{"compound": "Si: the Si(001) surface with 1 B, 1 Cl and 3 H added, and 1 Si removed, structure 5e988c", "method": "PBEsol", "energy from the start [eV]": -0.25}